Relaxed structures from a DFT study of interstitial H near the interface of SiO2 on relaxed Si0.25Ge0.75(001)

They can include metastable forms and reference structures, such as a clean host or a free molecule. Learned potentials proposed many of the starting structures, and made any amorphous part.

A periodic cell (Ge70H5O72Si66, charge -1), relaxed in r2SCAN:
213
Lattice="11.2212 0 0 0 11.2212 0 0.0683 0.5976 30.4881" pbc="T T T"
O 10.593 5.575 0.128
O 11.117 0.303 0.364
O 5.376 9.309 0.418
O 3.564 11.116 0.427
Ge 6.651 1.177 0.458
Ge 1.665 7.445 0.478
Si 4.798 4.864 0.722
Si 6.689 6.409 0.741
Si 0.958 1.468 0.802
Si 10.046 10.366 0.806
Si 9.638 4.506 0.891
Si 5.873 8.401 1.698
Si 2.758 0.371 1.806
Ge 5.661 2.945 1.899
Ge 2.9 5.84 1.873
Ge 0.081 8.65 1.948
Ge 8.318 0.2 2.01
Ge 11.052 3.037 2.094
Ge 8.315 5.758 2.329
Ge 4.17 1.61 3.31
Ge 1.453 4.414 3.321
Ge 4.295 7.288 3.28
Ge 7.035 9.837 3.314
Ge 1.569 10.03 3.304
Ge 9.862 7.279 3.423
Ge 9.701 1.601 3.501
Ge 7.005 4.193 3.575
Ge 0.031 0.145 4.736
Ge 5.58 0.098 4.685
Si 2.829 3.013 4.742
Si 2.907 8.634 4.743
Ge 0.031 5.789 4.775
Ge 5.567 5.755 4.778
Si 8.472 8.623 4.815
Si 8.434 2.946 4.979
Ge 1.437 1.603 6.124
Ge 1.476 7.226 6.122
Ge 7.064 7.173 6.136
Ge 6.997 1.493 6.185
Si 4.178 4.367 6.164
Si 9.86 4.384 6.198
Si 4.226 9.983 6.155
Si 9.856 9.986 6.164
Ge 2.845 0.167 7.545
Ge 5.636 8.598 7.534
Ge 0.034 2.99 7.566
Ge 5.592 2.966 7.551
Ge 2.826 5.774 7.558
Ge 8.463 5.77 7.575
Ge 0.03 8.599 7.556
Ge 8.466 11.35 7.576
Ge 4.21 1.583 9.014
Ge 9.85 1.577 8.988
Ge 7.059 4.334 8.984
Ge 1.445 4.365 9.005
Ge 4.233 7.193 8.97
Ge 9.839 7.198 9.006
Ge 1.457 9.976 8.999
Ge 7.063 9.95 8.996
Si 2.85 3.001 10.403
Si 8.485 2.971 10.382
Ge 11.227 5.746 10.409
Ge 5.621 5.754 10.377
Si 2.869 8.584 10.383
Si 8.444 8.588 10.399
Ge 0.023 11.374 10.417
Ge 5.65 11.374 10.4
Ge 1.467 1.607 11.794
Ge 7.104 1.59 11.783
Si 9.836 4.329 11.784
Si 4.223 4.372 11.773
Ge 1.465 7.169 11.761
Ge 7.042 7.178 11.774
Si 4.258 9.947 11.752
Si 9.814 9.957 11.757
Ge 5.679 3.045 13.144
Ge 11.205 8.554 13.11
Ge 2.918 11.372 13.125
Ge 0.033 3.002 13.227
Ge 2.844 5.738 13.21
Ge 8.443 5.729 13.15
Ge 5.606 8.564 13.205
Ge 8.484 11.353 13.205
Ge 1.427 9.971 14.441
Ge 4.364 1.571 14.531
Ge 9.851 1.588 14.646
Ge 9.857 7.092 14.567
Ge 7.094 9.902 14.622
Ge 1.477 4.349 14.718
Ge 7.016 4.448 14.669
Ge 4.159 7.193 14.671
Si 2.956 2.871 15.973
Si 8.424 3.004 15.983
Si 8.547 8.52 15.976
Si 2.69 8.621 15.962
Ge 5.716 11.345 16.012
Ge 0.128 11.368 15.969
Ge 11.256 5.795 16.136
Ge 5.591 5.88 16.144
Si 10.376 9.521 17.137
Ge 3.728 10.418 17.138
Si 2.05 0.993 17.156
Si 7.19 1.526 17.319
Si 0.868 7.799 17.269
Si 4.315 4.232 17.392
Si 7.082 7.333 17.431
Ge 9.918 4.169 17.48
H 10.948 3.115 17.914
O 8.416 0.813 18.17
O 3.215 4.997 18.372
O 7.752 6.194 18.375
O 6.463 8.49 18.411
Si 5.587 2.607 18.64
H 3.981 10.049 18.598
O 10.049 10.019 18.67
O 1.811 1.258 18.773
O 1.087 7.613 18.899
O 4.395 1.579 19.109
Si 8.909 5.457 19.23
Si 9.017 11.081 19.341
O 0.934 5.139 19.734
O 9.991 6.569 19.701
Si 2.505 4.75 19.813
Si 2.953 1.689 19.855
Si 6.69 9.07 19.932
O 6.387 3.035 19.986
Si 0.36 6.645 19.986
O 7.788 10.265 19.956
O 2.687 3.225 20.277
O 9.81 0.752 20.444
O 8.243 4.766 20.542
O 5.342 9.664 20.549
O 7.3 7.851 20.835
O 3.111 5.731 20.912
Si 6.802 4.189 21.032
O 5.648 5.303 20.967
O 2.968 0.783 21.16
O 0.616 7.171 21.476
Si 4.451 6.061 21.751
O 4.608 7.621 21.832
Si 10.356 0.534 21.964
Si 4.825 9.283 22.143
O 10.276 10.166 22.213
O 0.64 1.058 22.264
O 6.912 3.536 22.499
Si 7.318 7.951 22.461
Si 2.115 11.583 22.477
O 1.88 10.007 22.611
H 2.824 9.629 22.665
O 8.831 8.149 22.947
O 6.354 9.149 22.924
O 9.366 1.296 22.986
Si 0.639 6.954 23.073
O 4.261 5.432 23.248
O 6.917 6.529 23.154
O 11.006 5.618 23.425
Si 9.981 9.143 23.413
O 2.122 6.819 23.645
O 2.927 0.914 23.777
O 11.224 8.22 23.827
Si 6.469 3.209 24.022
O 5.105 2.363 24.1
O 9.954 3.435 24.347
Si 9.173 2.032 24.405
Si 3.353 6.133 24.391
Si 10.159 4.998 24.642
O 7.61 2.281 24.679
Si 7.188 6.021 24.665
O 9.526 9.949 24.73
Si 3.996 1.45 24.845
O 6.407 4.608 24.856
O 8.763 5.768 24.869
O 4.123 7.281 25.233
O 2.845 5.001 25.412
O 9.708 1.15 25.655
O 6.676 7.141 25.738
O 3.152 2.411 25.829
O 4.694 11.573 25.846
Si 10.105 10.832 25.923
O 10.986 5.147 26.022
O 0.506 10.751 26.052
Si 5.239 7.613 26.35
Si 3.207 3.865 26.48
O 5.116 9.165 26.812
Si 4.43 10.606 27.128
O 4.645 4.127 27.162
O 9.495 10.239 27.312
O 2.821 10.496 27.308
Si 1.324 11.054 27.419
Si 10.724 5.116 27.6
O 1.19 1.405 27.742
O 2.137 3.881 27.668
O 5.004 6.71 27.684
O 9.227 5.646 27.952
O 10.895 3.606 28.204
Si 5.239 5.194 28.201
O 6.8 4.794 28.345
O 0.575 6.137 28.278
Si 1.119 2.875 28.381
O 0.57 10.25 28.616
O 4.971 11.165 28.591
Si 10.239 9.759 28.661
O 10.302 8.17 28.913
Si 8.069 5.476 29.058
Si 0.167 7.108 29.509
O 4.517 5.072 29.648
H 7.435 2.34 29.725
O 7.529 6.871 29.742
O 1.55 2.79 29.932
O 9.447 10.421 29.905
O 8.663 4.513 30.244
Si 5.07 11.338 30.222
H 2.733 9.076 30.45

A periodic cell (Ge70H5O72Si66, charge +1), relaxed in r2SCAN:
213
Lattice="11.2212 0 0 0 11.2212 0 0.0683 0.5976 30.4881" pbc="T T T"
O 10.581 5.561 0.103
O 11.14 0.321 0.343
O 3.579 11.131 0.444
Ge 6.685 1.19 0.506
Ge 1.686 7.437 0.501
O 5.384 9.307 0.457
Si 4.818 4.849 0.719
Si 6.701 6.406 0.731
Si 0.978 1.485 0.807
Si 10.087 10.38 0.835
Si 9.635 4.497 0.889
Si 5.892 8.387 1.725
Si 2.766 0.382 1.825
Ge 5.673 2.951 1.926
Ge 2.921 5.825 1.879
Ge 8.351 0.199 2.037
Ge 0.106 8.655 1.969
Ge 11.058 3.04 2.096
Ge 8.323 5.757 2.325
Ge 4.179 1.614 3.328
Ge 1.462 4.412 3.327
Ge 4.31 7.276 3.291
Ge 7.053 9.834 3.328
Ge 1.589 10.034 3.321
Ge 9.87 7.279 3.424
Ge 9.722 1.606 3.517
Ge 7.017 4.202 3.588
Ge 0.043 0.143 4.749
Ge 5.591 0.096 4.691
Si 2.921 8.63 4.749
Si 2.832 3.012 4.754
Ge 0.038 5.789 4.776
Ge 5.575 5.754 4.794
Si 8.482 8.619 4.825
Si 8.444 2.949 4.986
Ge 1.442 1.601 6.134
Ge 1.479 7.227 6.123
Ge 7.068 7.174 6.145
Ge 7.003 1.495 6.188
Si 4.179 4.368 6.172
Si 9.866 4.387 6.202
Si 4.236 9.98 6.158
Si 9.861 9.985 6.171
Ge 2.849 0.161 7.545
Ge 5.637 8.598 7.54
Ge 0.032 2.987 7.569
Ge 5.592 2.964 7.55
Ge 2.824 5.775 7.562
Ge 8.464 5.769 7.577
Ge 0.033 8.597 7.558
Ge 8.466 11.348 7.58
Ge 4.208 1.58 9.009
Ge 9.844 1.577 8.991
Ge 7.054 4.335 8.981
Ge 1.441 4.362 9.003
Ge 4.226 7.197 8.974
Ge 9.836 7.199 9.003
Ge 1.457 9.974 8.997
Ge 7.056 9.954 8.998
Si 2.846 2.995 10.396
Si 8.471 2.97 10.38
Ge 11.216 5.739 10.401
Ge 5.612 5.752 10.372
Si 2.857 8.584 10.389
Si 8.437 8.588 10.391
Ge 0.024 11.374 10.41
Ge 5.638 11.376 10.4
Si 9.808 9.96 11.738
Ge 1.463 1.608 11.792
Ge 7.083 1.597 11.784
Si 9.82 4.327 11.776
Si 4.214 4.366 11.763
Ge 1.45 7.154 11.754
Ge 7.031 7.179 11.764
Si 4.239 9.958 11.753
Ge 8.42 5.721 13.141
Ge 11.177 8.539 13.084
Ge 2.903 11.379 13.143
Ge 5.654 3.05 13.155
Ge 11.241 3.004 13.212
Ge 2.826 5.712 13.198
Ge 5.589 8.568 13.184
Ge 8.483 11.364 13.178
Ge 1.39 9.949 14.412
Ge 4.336 1.599 14.566
Ge 9.84 1.597 14.628
Ge 9.828 7.087 14.552
Ge 4.141 7.181 14.628
Ge 7.085 9.917 14.574
Ge 1.449 4.336 14.72
Ge 6.997 4.453 14.678
Si 8.503 8.527 15.937
Si 2.663 8.584 15.912
Ge 0.077 11.338 15.944
Si 2.881 2.858 16.036
Si 8.425 3.013 15.983
Ge 5.755 11.363 15.989
Ge 11.244 5.815 16.124
Ge 5.561 5.91 16.139
Ge 3.768 10.362 17.018
Si 2.033 0.845 17.112
Si 10.316 9.501 17.106
Si 7.209 1.545 17.334
Si 0.838 7.824 17.253
Si 4.264 4.282 17.371
Si 7.047 7.384 17.426
Ge 9.899 4.213 17.475
H 10.905 3.173 17.991
O 8.395 0.88 18.301
O 7.733 6.311 18.435
Si 5.55 2.66 18.543
O 3.275 5.052 18.491
O 6.451 8.545 18.477
H 3.957 10.012 18.496
O 9.903 9.928 18.657
O 1.855 0.777 18.78
O 1.034 7.691 18.911
O 4.365 1.599 18.977
Si 8.889 5.505 19.223
Si 9.02 11.072 19.371
Si 2.924 1.563 19.703
Si 2.355 4.59 19.736
O 0.87 5.199 19.663
O 9.942 6.612 19.812
O 2.257 3.011 19.869
Si 6.66 9.164 19.945
O 6.214 3.139 19.954
Si 0.328 6.696 19.971
O 7.739 10.341 20.077
O 9.969 0.614 20.466
O 8.164 4.819 20.52
O 5.245 9.726 20.573
Si 6.724 4.248 20.985
O 5.605 5.43 21.019
O 7.068 7.986 21.02
O 2.975 5.098 21.136
O 3.198 0.95 21.166
O 3.969 7.489 21.232
O 0.706 7.148 21.48
Si 4.32 8.985 21.645
Si 4.222 5.931 21.652
Si 10.552 11.471 21.937
O 3.093 9.808 22.227
O 10.071 9.944 22.164
O 0.942 11.468 22.197
O 6.857 3.546 22.423
Si 2.543 11.361 22.38
Si 7.01 7.91 22.606
O 9.889 1.227 23.029
O 5.468 8.7 22.978
Si 0.538 6.9 23.061
O 6.894 6.45 23.211
O 4.22 5.81 23.264
O 11.108 5.463 23.398
O 8.137 8.705 23.362
Si 9.687 9.146 23.496
O 10.735 7.962 23.703
O 3.115 0.643 23.804
O 1.968 7.051 23.807
H 5.027 8.396 23.822
Si 6.586 3.068 23.934
O 5.21 2.241 24.059
O 7.737 2.03 24.371
Si 9.348 1.952 24.366
O 9.91 3.443 24.367
Si 3.267 6.359 24.453
Si 10.209 4.978 24.655
Si 7.237 5.904 24.723
O 8.836 5.83 24.811
O 9.677 10.054 24.788
Si 4.071 1.426 24.865
O 6.588 4.427 24.854
O 4.153 7.548 25.174
O 2.924 5.18 25.466
O 3.158 2.535 25.595
O 9.822 1.204 25.718
O 6.63 7.03 25.74
O 11.03 5.151 26.021
Si 10.237 10.894 26.015
O 4.722 11.63 25.962
O 0.63 10.761 26.113
Si 3.244 3.912 26.422
Si 5.255 7.633 26.41
O 5.254 9.193 26.848
O 4.69 4.099 27.108
Si 4.511 10.613 27.232
O 9.586 10.282 27.359
O 2.911 10.408 27.373
Si 1.434 11.028 27.506
O 2.185 3.865 27.607
Si 10.764 5.093 27.613
O 4.9 6.671 27.643
O 1.366 1.391 27.77
O 9.258 5.614 27.93
O 10.956 3.563 28.158
Si 5.245 5.162 28.19
O 6.824 4.847 28.268
O 0.616 6.105 28.289
Si 1.193 2.869 28.386
Si 10.306 9.754 28.713
O 0.639 10.255 28.681
O 5.046 11.184 28.657
O 10.365 8.158 28.873
Si 8.09 5.483 29.046
Si 0.205 7.09 29.521
O 4.549 5.024 29.633
H 7.431 2.33 29.74
O 7.539 6.877 29.717
O 1.59 2.825 29.94
O 9.491 10.392 29.943
O 8.661 4.509 30.225
Si 5.11 11.357 30.305
H 2.75 9.056 30.441

A periodic cell (Ge70H5O72Si66, net moment 1 μB), relaxed in r2SCAN:
213
Lattice="11.2212 0 0 0 11.2212 0 0.0683 0.5976 30.4881" pbc="T T T"
O 10.599 5.546 0.1
O 11.147 0.331 0.35
O 3.578 11.134 0.432
Ge 6.681 1.177 0.499
Ge 1.679 7.428 0.479
O 5.372 9.304 0.461
Si 4.801 4.819 0.71
Si 6.684 6.384 0.718
Si 0.977 1.5 0.821
Si 10.091 10.387 0.823
Si 9.644 4.492 0.887
Si 5.887 8.373 1.713
Si 2.77 0.383 1.814
Ge 5.678 2.94 1.927
Ge 2.912 5.817 1.865
Ge 8.35 0.194 2.032
Ge 0.106 8.652 1.952
Ge 11.05 3.04 2.119
Ge 8.318 5.755 2.313
Ge 4.181 1.606 3.326
Ge 1.463 4.412 3.33
Ge 4.305 7.265 3.28
Ge 7.053 9.822 3.318
Ge 1.589 10.03 3.309
Ge 9.869 7.277 3.413
Ge 9.712 1.597 3.524
Ge 7.022 4.197 3.584
Ge 0.044 0.137 4.745
Si 2.921 8.625 4.739
Ge 5.594 11.309 4.686
Si 2.835 3.009 4.752
Ge 5.576 5.748 4.786
Ge 0.036 5.79 4.773
Si 8.484 8.615 4.819
Si 8.441 2.945 4.99
Ge 1.443 1.599 6.13
Ge 1.479 7.227 6.119
Ge 7.069 7.171 6.139
Ge 7 1.49 6.188
Si 4.182 4.366 6.169
Si 9.867 4.385 6.2
Si 4.236 9.975 6.152
Si 9.862 9.981 6.168
Ge 2.851 0.159 7.541
Ge 5.639 8.595 7.536
Ge 0.035 2.986 7.566
Ge 5.592 2.962 7.55
Ge 2.826 5.775 7.558
Ge 8.464 5.768 7.575
Ge 0.034 8.597 7.557
Ge 8.468 11.347 7.577
Ge 4.208 1.579 9.008
Ge 9.847 1.577 8.989
Ge 7.055 4.335 8.98
Ge 1.444 4.362 9.001
Ge 4.229 7.197 8.971
Ge 9.837 7.198 9.002
Ge 1.458 9.975 8.996
Ge 7.058 9.953 8.995
Si 2.848 2.996 10.395
Si 8.474 2.97 10.378
Ge 11.219 5.74 10.399
Ge 5.614 5.753 10.372
Si 2.861 8.586 10.386
Si 8.439 8.589 10.39
Ge 0.029 11.376 10.411
Ge 5.642 11.377 10.399
Si 9.811 9.962 11.737
Ge 1.467 1.611 11.794
Ge 7.088 1.599 11.785
Si 9.824 4.329 11.774
Si 4.217 4.367 11.764
Ge 1.455 7.157 11.752
Ge 7.034 7.181 11.764
Si 4.242 9.962 11.752
Ge 8.427 5.724 13.139
Ge 11.185 8.543 13.083
Ge 2.91 11.386 13.147
Ge 11.245 3.008 13.213
Ge 5.66 3.053 13.156
Ge 2.829 5.716 13.199
Ge 5.592 8.572 13.184
Ge 8.488 11.365 13.18
Ge 1.394 9.957 14.413
Ge 9.838 7.088 14.548
Ge 4.344 1.607 14.574
Ge 9.845 1.601 14.63
Ge 4.143 7.186 14.629
Ge 7.089 9.919 14.576
Ge 1.451 4.342 14.723
Ge 7.003 4.461 14.676
Si 8.513 8.526 15.929
Si 2.667 8.595 15.912
Ge 0.087 11.346 15.948
Si 2.888 2.871 16.041
Si 8.432 3.021 15.98
Ge 5.762 11.367 15.995
Ge 11.245 5.818 16.131
Ge 5.57 5.92 16.135
Ge 3.775 10.368 17.026
Si 2.044 0.858 17.121
Si 10.315 9.512 17.106
Si 7.223 1.553 17.335
Si 0.84 7.836 17.252
Si 4.272 4.299 17.376
Si 7.064 7.386 17.426
Ge 9.907 4.206 17.483
H 10.926 3.162 17.962
O 8.433 0.906 18.277
O 7.738 6.269 18.39
Si 5.555 2.669 18.538
O 3.307 5.091 18.492
O 6.499 8.548 18.458
H 3.974 10.012 18.495
O 9.899 9.94 18.647
O 1.867 0.803 18.782
O 1.032 7.712 18.902
O 4.374 1.605 18.97
Si 8.887 5.501 19.226
Si 9.017 11.087 19.372
O 0.898 5.224 19.643
Si 2.936 1.591 19.712
Si 2.391 4.632 19.749
O 2.288 3.049 19.831
O 9.949 6.614 19.765
O 6.229 3.177 19.923
Si 0.33 6.708 19.963
Si 6.662 9.163 19.951
O 7.712 10.385 20.036
O 9.974 0.619 20.463
O 8.164 4.829 20.523
O 5.218 9.695 20.49
Si 6.712 4.275 20.986
O 5.592 5.443 21.02
O 7.159 8.015 21.002
O 3.191 1.011 21.182
O 2.992 5.126 21.154
O 3.968 7.517 21.269
O 0.673 7.152 21.473
Si 4.232 5.981 21.695
Si 4.425 8.997 21.73
Si 10.561 11.467 21.939
O 3.132 9.84 22.183
O 10.064 9.947 22.157
O 0.95 11.465 22.181
O 6.828 3.52 22.396
Si 2.559 11.352 22.37
Si 6.943 7.999 22.612
O 5.54 8.787 22.917
O 9.898 1.235 23.027
Si 0.509 6.887 23.054
O 6.904 6.482 23.157
O 4.242 5.817 23.304
O 11.018 5.471 23.367
O 8.152 8.689 23.385
Si 9.68 9.141 23.491
O 10.758 7.983 23.711
O 3.098 0.657 23.803
O 1.939 6.959 23.787
Si 6.556 3.067 23.916
O 5.168 2.267 24.079
O 7.695 2.002 24.334
Si 9.306 1.954 24.346
O 9.826 3.46 24.355
Si 3.22 6.275 24.477
Si 10.135 4.996 24.637
Si 7.183 5.936 24.663
O 6.581 4.432 24.81
O 8.785 5.862 24.838
H 2.207 9.408 24.756
O 9.714 10.074 24.772
Si 4.075 1.382 24.876
O 2.81 4.975 25.327
O 3.933 7.358 25.437
O 9.773 1.224 25.715
O 3.169 2.406 25.73
O 6.532 7.003 25.708
O 4.768 11.571 25.934
O 10.985 5.14 25.998
Si 10.223 10.923 26.005
O 0.617 10.841 26.135
Si 3.22 3.86 26.411
Si 5.186 7.585 26.437
O 5.202 9.151 26.867
O 4.665 4.172 27.062
Si 4.51 10.587 27.212
O 9.58 10.288 27.349
O 2.903 10.459 27.389
Si 1.424 11.057 27.527
O 2.193 3.869 27.634
Si 10.738 5.098 27.586
O 5.006 6.7 27.782
O 1.333 1.402 27.868
O 9.233 5.603 27.933
O 10.948 3.585 28.169
Si 5.244 5.15 28.206
O 6.81 4.758 28.322
O 0.585 6.127 28.254
Si 1.185 2.901 28.418
O 5.055 11.169 28.645
Si 10.293 9.759 28.701
O 0.633 10.232 28.677
O 10.329 8.163 28.897
Si 8.077 5.44 29.05
Si 0.185 7.09 29.501
O 4.528 4.952 29.643
H 7.44 2.325 29.745
O 7.535 6.837 29.721
O 9.488 10.415 29.932
O 1.57 2.89 29.979
O 8.677 4.485 30.236
Si 5.105 11.346 30.282
H 2.752 9.047 30.437

A periodic cell (Ge70H5O72Si66, net moment 1 μB), relaxed in r2SCAN:
213
Lattice="11.2212 0 0 0 11.2212 0 0.0683 0.5976 30.4881" pbc="T T T"
O 10.573 5.551 0.08
O 11.115 0.327 0.331
O 3.564 11.131 0.428
Ge 6.675 1.187 0.516
Ge 1.677 7.436 0.517
O 5.37 9.303 0.46
Si 4.828 4.87 0.74
Si 6.703 6.419 0.717
Si 0.961 1.479 0.812
Si 10.074 10.382 0.847
Si 9.629 4.493 0.884
Si 5.889 8.381 1.729
Si 2.752 0.378 1.818
Ge 5.66 2.955 1.92
Ge 2.917 5.824 1.882
Ge 8.341 0.199 2.045
Ge 0.094 8.662 1.973
Ge 11.048 3.04 2.098
Ge 8.315 5.758 2.312
Ge 4.16 1.618 3.318
Ge 1.449 4.415 3.329
Ge 4.303 7.278 3.291
Ge 7.037 9.833 3.331
Ge 1.581 10.038 3.323
Ge 9.857 7.28 3.424
Ge 9.71 1.611 3.524
Ge 7.005 4.205 3.58
Ge 0.029 0.144 4.748
Ge 5.578 0.106 4.684
Si 2.911 8.634 4.749
Si 2.818 3.014 4.751
Ge 0.029 5.793 4.774
Ge 5.565 5.755 4.789
Si 8.467 8.619 4.825
Si 8.431 2.956 4.985
Ge 1.43 1.602 6.134
Ge 1.468 7.234 6.121
Ge 7.056 7.174 6.148
Ge 6.99 1.499 6.186
Si 4.168 4.369 6.166
Si 9.859 4.389 6.202
Si 4.228 9.986 6.155
Si 9.847 9.984 6.167
Ge 2.84 0.161 7.547
Ge 5.629 8.602 7.533
Ge 0.022 2.99 7.567
Ge 5.579 2.967 7.551
Ge 2.816 5.779 7.553
Ge 8.455 5.77 7.58
Ge 0.018 8.599 7.559
Ge 8.456 11.352 7.571
Ge 4.196 1.584 9.013
Ge 9.831 1.578 8.988
Ge 7.043 4.337 8.983
Ge 1.434 4.367 9
Ge 4.218 7.2 8.969
Ge 9.823 7.202 9.01
Ge 1.446 9.975 9
Ge 7.047 9.959 8.993
Si 2.835 3 10.399
Si 8.46 2.971 10.38
Ge 11.207 5.742 10.401
Ge 5.602 5.755 10.372
Si 2.848 8.584 10.389
Si 8.423 8.593 10.393
Ge 5.629 11.38 10.402
Ge 11.237 11.378 10.409
Si 9.801 9.962 11.739
Ge 1.451 1.612 11.791
Ge 7.072 1.602 11.789
Si 9.808 4.333 11.773
Si 4.207 4.366 11.766
Ge 1.442 7.157 11.758
Ge 7.02 7.182 11.766
Si 4.227 9.961 11.752
Ge 8.41 5.723 13.143
Ge 11.166 8.539 13.09
Ge 2.895 11.386 13.136
Ge 11.229 3.01 13.211
Ge 5.647 3.055 13.164
Ge 2.821 5.715 13.2
Ge 5.579 8.572 13.187
Ge 8.477 11.368 13.18
Ge 1.381 9.956 14.411
Ge 4.329 1.595 14.57
Ge 9.831 1.604 14.634
Ge 9.817 7.087 14.562
Ge 4.133 7.185 14.634
Ge 7.08 9.92 14.579
Ge 1.443 4.337 14.72
Ge 6.988 4.46 14.692
Si 8.495 8.527 15.944
Si 2.65 8.589 15.911
Ge 0.066 11.34 15.949
Si 2.876 2.858 16.034
Si 8.411 3.016 15.988
Ge 5.754 11.367 15.997
Ge 11.238 5.818 16.128
Ge 5.556 5.919 16.146
Ge 3.765 10.362 17.02
Si 2.028 0.845 17.109
Si 10.306 9.501 17.109
Si 0.826 7.831 17.249
Si 7.207 1.544 17.345
Si 4.259 4.279 17.363
Si 7.035 7.399 17.443
Ge 9.893 4.212 17.474
H 10.893 3.172 18.008
O 8.41 0.905 18.315
O 7.721 6.308 18.438
Si 5.54 2.661 18.539
O 3.26 5.059 18.475
O 6.456 8.55 18.508
H 3.954 10.012 18.498
O 9.889 9.926 18.661
O 1.847 0.78 18.779
O 1.032 7.698 18.911
O 4.36 1.6 18.994
Si 8.885 5.508 19.217
Si 9.012 11.075 19.376
Si 2.913 1.565 19.704
Si 2.348 4.593 19.72
O 0.862 5.202 19.665
O 9.937 6.616 19.811
O 2.248 3.015 19.867
O 6.201 3.153 19.953
Si 0.321 6.701 19.96
Si 6.651 9.173 19.98
O 7.724 10.365 20.084
O 9.973 0.602 20.477
O 8.169 4.817 20.52
O 5.228 9.727 20.587
Si 6.723 4.261 20.974
O 5.61 5.449 21.014
O 2.978 5.102 21.117
O 7.09 8.014 21.059
O 3.162 0.956 21.175
O 3.949 7.505 21.254
O 0.7 7.149 21.477
Si 4.22 5.952 21.619
Si 4.377 8.983 21.735
Si 10.54 11.443 21.946
O 10.026 9.927 22.173
O 0.926 11.423 22.222
O 3.103 9.806 22.256
O 6.849 3.561 22.42
Si 2.534 11.339 22.382
Si 6.909 7.971 22.653
O 9.882 1.209 23.038
Si 0.504 6.899 23.046
O 5.432 8.681 23.016
O 4.192 5.765 23.245
O 6.875 6.467 23.219
O 11.113 5.447 23.391
O 8.09 8.705 23.425
Si 9.638 9.129 23.504
O 10.697 7.943 23.698
O 3.093 0.66 23.808
O 1.939 7.044 23.821
Si 6.582 3.077 23.927
O 5.21 2.243 24.057
H 4.607 8.098 24.337
Si 9.345 1.942 24.367
O 7.736 2.046 24.371
O 9.931 3.425 24.375
Si 3.222 6.295 24.397
Si 10.214 4.964 24.65
Si 7.244 5.904 24.695
O 8.839 5.81 24.804
O 9.689 10.038 24.797
Si 4.059 1.436 24.852
O 6.575 4.435 24.854
O 4.189 7.566 25.102
O 2.965 5.229 25.53
O 3.157 2.568 25.573
O 9.804 1.193 25.725
O 6.655 7.029 25.752
O 11.043 5.154 26.011
Si 10.231 10.886 26.021
O 4.701 11.649 25.969
O 0.626 10.766 26.12
Si 3.255 3.909 26.447
Si 5.33 7.643 26.448
O 5.247 9.199 26.827
O 4.698 4.075 27.133
Si 4.498 10.631 27.235
O 9.583 10.28 27.369
O 2.903 10.393 27.366
Si 1.429 11.029 27.512
O 2.186 3.868 27.616
Si 10.769 5.095 27.605
O 4.86 6.653 27.598
O 1.388 1.395 27.765
O 9.261 5.612 27.912
O 10.956 3.56 28.139
O 6.828 4.873 28.246
Si 5.247 5.155 28.202
O 0.621 6.105 28.281
Si 1.189 2.867 28.391
Si 10.303 9.752 28.725
O 0.634 10.266 28.689
O 5.042 11.175 28.656
O 10.374 8.154 28.857
Si 8.098 5.495 29.037
Si 0.211 7.089 29.521
O 4.553 5.054 29.639
H 7.415 2.316 29.739
O 7.548 6.893 29.692
O 1.575 2.825 29.942
O 9.483 10.378 29.953
O 8.656 4.511 30.21
Si 5.105 11.355 30.315
H 2.738 9.049 30.435
